{"compound": "HgZnSSe", "space_group": "P3m1", "system": "v_Zn[0] (next to 3 S and 1 Se), pure-element reservoirs, 32-atom supercell", "method": "r2SCAN+rVV10", "formation enthalpy [eV]": 3.38}
{"compound": "orthorhombic silicon(IV) selenide", "space_group": "Ibam", "system": "Se_i[0], +1.5% biaxial (100) strain, 36-atom supercell, Se-rich conditions", "method": "rev-vdW-DF2", "formation enthalpy [eV]": 0.66}
{"compound": "MoSTe", "space_group": "P3m1", "system": "v_Mo[0] (site 4 of 4), pure-element reservoirs, 36-atom supercell", "method": "rev-vdW-DF2", "formation enthalpy [eV]": 2.63}
{"compound": "BiCl", "space_group": "C2/m", "system": "neutral Bi vacancy (3-fold site), 24-atom cell, Cl-rich", "method": "MACE-MPA-0+D3(BJ) (machine-learned potential)", "formation enthalpy [eV]": -0.44}
{"compound": "face-centered cubic palladium", "system": "B_i[0], pure-element reservoirs, 27-atom supercell", "method": "PET-OMAD-S (machine-learned potential)", "formation enthalpy [eV]": -1.00}
{"compound": "NaReO4", "space_group": "C2/c", "system": "neutral Na vacancy, 24-atom cell, from the pure elements", "method": "LDA", "remark": "doubtful: it includes the strain energy of another functional's geometry", "formation enthalpy [eV]": 5.99}
{"compound": "WN (tungsten mononitride)", "space_group": "P6_3mc", "system": "v_N[0], supercell of 36 atoms, under tungsten-rich conditions", "method": "PBEsol", "formation enthalpy [eV]": 1.24}
{"compound": "ZnIn2Se4 (zinc indium selenide)", "space_group": "I-4", "system": "Zn_In[0] (site 1 of 2), pure-element reservoirs, 35-atom supercell", "method": "LDA", "remark": "doubtful: it includes the strain energy of another functional's geometry", "formation enthalpy [eV]": 1.16}
{"compound": "Ba2ZrSnO6", "space_group": "P4/mmm", "system": "neutral O vacancy (next to 2 Zr), 30-atom cell, from the pure elements", "method": "MACE-MPA-0 (machine-learned potential)", "formation enthalpy [eV]": 5.08}
{"compound": "NbPO5 (niobyl phosphate)", "space_group": "P4/nmm", "system": "v_Nb[0], pure-element reservoirs, 28-atom supercell", "method": "PBEsol", "remark": "doubtful: it includes the strain energy of another functional's geometry", "formation enthalpy [eV]": 18.50}
{"compound": "InGaNAs", "space_group": "R3m", "system": "neutral In-on-As antisite, 28-atom cell, from the pure elements", "method": "PBE", "formation enthalpy [eV]": 2.17}
{"compound": "rock-salt scandium monophosphide", "space_group": "Fm-3m", "system": "v_Sc[0], supercell of 32 atoms, under scandium-rich conditions", "method": "PBE", "formation enthalpy [eV]": 6.13}
{"compound": "HgZn3S3Se", "space_group": "P3m1", "system": "S_Se[0], pure-element reservoirs, 32-atom supercell", "method": "PET-OMat-S (machine-learned potential)", "formation enthalpy [eV]": -0.19}
{"compound": "Y3Ti3Al2C2", "space_group": "P4mm", "system": "Ti_i[0], pure-element reservoirs, 30-atom supercell", "method": "PBE", "formation enthalpy [eV]": 1.03}
{"compound": "Rb2Sn2O3", "space_group": "R-3m", "system": "v_Rb[0] (site 2 of 2), pure-element reservoirs, 28-atom supercell", "method": "PBE", "formation enthalpy [eV]": 2.32}
{"compound": "GaAl6As5Sb2", "space_group": "Cm", "system": "Cu_i[0], pure-element reservoirs, 42-atom supercell", "method": "LDA", "formation enthalpy [eV]": 1.55}
{"compound": "AuCu3", "space_group": "P-6m2", "system": "v_Au[0], supercell of 36 atoms, under gold-rich conditions", "method": "PBE", "remark": "doubtful: it includes the strain energy of another functional's geometry", "formation enthalpy [eV]": -0.30}
{"compound": "WMoS2Se2", "space_group": "P3m1", "system": "neutral Se vacancy (next to 3 W), 24-atom cell, from the pure elements", "method": "LDA", "remark": "doubtful: it includes the strain energy of another functional's geometry", "formation enthalpy [eV]": 3.09}
{"compound": "K2TaNbO6", "space_group": "P4/mmm", "system": "neutral Ta vacancy, 40-atom cell, from the pure elements", "method": "SevenNet-l3i5+D3(BJ) (machine-learned potential)", "formation enthalpy [eV]": 17.74}
{"compound": "Y2AlSi2", "space_group": "C2/m", "system": "v_Si[0], pure-element reservoirs, 35-atom supercell", "method": "PBE", "formation enthalpy [eV]": 1.87}
{"compound": "anti-Ruddlesden-Popper Ca4Sb2O", "space_group": "I4/mmm", "system": "neutral O vacancy, 35-atom cell, from the pure elements", "method": "vdW-DF", "formation enthalpy [eV]": 6.80}
{"compound": "BeO (beryllium monoxide)", "space_group": "P4_2/mnm", "system": "v_Be[0], supercell of 32 atoms, under oxygen-rich conditions", "method": "MACE-MPA-0 (machine-learned potential)", "formation enthalpy [eV]": 2.34}
{"compound": "cubic gallium monoarsenide", "system": "As_Ga[0], supercell of 32 atoms, under arsenic-rich conditions", "method": "RPBE", "remark": "doubtful: it includes the strain energy of another functional's geometry", "formation enthalpy [eV]": 1.67}
{"compound": "TiTaSi4", "space_group": "Amm2", "system": "Ta_Ti[0], pure-element reservoirs, 30-atom supercell", "method": "MACE-MPA-0 (machine-learned potential)", "formation enthalpy [eV]": 0.63}
{"compound": "SnSi4C5", "space_group": "P3m1", "system": "neutral Si vacancy (site 2 of 4), 30-atom cell, from the pure elements", "method": "PET-OMat-S (machine-learned potential)", "formation enthalpy [eV]": 6.92}
{"compound": "B2NP", "space_group": "R3m", "system": "neutral B vacancy (next to 3 N and 1 P), 28-atom cell, from the pure elements", "method": "AM05", "remark": "doubtful: it includes the strain energy of another functional's geometry", "formation enthalpy [eV]": 0.61}
{"compound": "Al3GaP4", "space_group": "P-43m", "system": "P_Ga[0], pure-element reservoirs, 32-atom supercell", "method": "PBE", "formation enthalpy [eV]": 2.53}
{"compound": "LiMg14Zr", "space_group": "Amm2", "system": "v_Mg[0] (site 1 of 7), pure-element reservoirs, 32-atom supercell", "method": "r²SCAN", "formation enthalpy [eV]": 0.89}
{"compound": "W2Nb2AsP3", "space_group": "Fmm2", "system": "v_W[0], pure-element reservoirs, 24-atom supercell", "method": "PBEsol", "formation enthalpy [eV]": 1.59}
{"compound": "ferroelectric lithium metatantalate", "space_group": "R3c", "system": "Ta_Li[0], pure-element reservoirs, 40-atom supercell", "method": "LDA", "remark": "doubtful: it includes the strain energy of another functional's geometry", "formation enthalpy [eV]": 3.46}
{"compound": "CdZnSiO4", "space_group": "I2_12_12_1", "system": "Zn_Si[0], pure-element reservoirs, 28-atom supercell", "method": "PBEsol", "remark": "doubtful", "formation enthalpy [eV]": 8.54}
{"compound": "Sc2GaAlO6", "space_group": "R3", "system": "v_O[0] (site 2 of 2), pure-element reservoirs, 40-atom supercell", "method": "PBEsol", "remark": "doubtful: it includes the strain energy of another functional's geometry", "formation enthalpy [eV]": 6.16}